{"formula": "GeAs", "sg": "I4mm", "xc": "r2SCAN", "width of the hyperbolic region [eV]": 0.49, "absorptive part ε2 of the interband dielectric function averaged from 800 to 2500 nm": 7.1}
{"formula": "Zr3Rh2Au", "sg": "P4/mmm", "xc": "r2SCAN", "width of the hyperbolic region [eV]": 0.00, "absorptive part ε2 of the interband dielectric function averaged from 800 to 2500 nm": 47}
{"formula": "Ag3Al4", "sg": "Imm2", "xc": "r2SCAN", "width of the hyperbolic region [eV]": 0.00, "absorptive part ε2 of the interband dielectric function averaged from 800 to 2500 nm": 59}
{"formula": "Mg3Pd3AgZn2", "sg": "P-62m", "xc": "r2SCAN", "width of the hyperbolic region [eV]": 0.00, "absorptive part ε2 of the interband dielectric function averaged from 800 to 2500 nm": 36}